{"formula": "Al3 Co1 Cu2", "sg": "P3m1", "xc": "DFT-PBEsol", "DOS within ~0.2 eV of EF [states/eV per atom]": 0.482, "DOS spin polarization near EF [%]": -8.04, "shear modulus (VRH average) [GPa]": 57.85, "VRH Young's modulus [GPa]": 151.0, "elastic stiffness constant C11 [GPa]": 200.1, "elastic stiffness constant C12 [GPa]": 96.30}
{"formula": "Co1 Fe3 Ni1 Pt1", "sg": "P4mm", "xc": "DFT-PBEsol", "net spin moment [μ_B/atom]": 1.79}
{"formula": "(001) Rb surface", "sg": "I4/mmm", "case": "10.7 Å thick", "xc": "DFT-r2SCAN", "work function Φ [eV]": 2.11, "measured": "Rb (Im-3m): work function = 2.26 eV (polycrystal, 298 K)"}
{"formula": "Cd1 Ga1 Li1 Se4 Zn1", "sg": "I-4", "xc": "PBEsol+U", "V/N [A^3/atom]": 23.8}
{"formula": "In2 La1 Pd8", "sg": "P-1", "case": "Ni_Pd (site 4 of 4), substituted fraction x = 1/24", "xc": "DFT-r2SCAN", "DOS within ~0.4 eV of EF [states/eV per atom]": 0.426}
{"formula": "(0001) ordered W0.6Mo0.4 surface", "sg": "R-3m", "case": "13.6 Å thick", "xc": "r²SCAN+rVV10", "work function Φ [eV]": 4.35}
{"formula": "Ba3 Nb2 O9 Sr1", "sg": "P-3m1", "case": "Rb_Ba (12-fold site), substituted fraction x = 1/9", "xc": "DFT-r2SCAN", "ΔE_sub [eV]": 4.82}
{"formula": "B1 In1 P2", "sg": "R3m", "case": "Ga_In (site 2 of 2), substituted fraction x = 1/8", "xc": "DFT-HSE06", "DOS within ~0.4 eV of EF [states/eV per atom]": 0.020}
{"formula": "double perovskite Ba2CdWO6", "case": "neutral Vac_O, supercell of 30 atoms", "xc": "HSE06@PBE", "calculated E_gap (HOMO-LUMO) [eV]": 2.103}
{"formula": "(100) Ga2 La1 Pd1 Zn1 surface", "sg": "I-4m2", "case": "6.5 Å thick", "xc": "DFT-r2SCAN", "average nearest-neighbor distance ⟨dNN⟩ [Å]": 2.621, "film thickness t from the outermost nuclear positions [Å]": 4.859, "shortest interatomic distance [Å]": 2.438}
{"formula": "Bi4 Sb2 Se3 Te6", "sg": "P3m1", "case": "neutral Vac_Bi (site 2 of 4), supercell of 45 atoms", "xc": "rVV10", "remark": "doubtful: the moment doesn't fit the electron count, so bands are partly filled on this k-mesh", "net spin magnetization integrated over the cell [μ_B]": 1.358, "largest local spin magnetic moment μ_spin [μ_B]": 0.238}
{"formula": "PtCu6", "sg": "R-3", "case": "(11-20) surface, 10.2 Å film", "xc": "DFT-r2SCAN", "work function Φ [eV]": 4.53}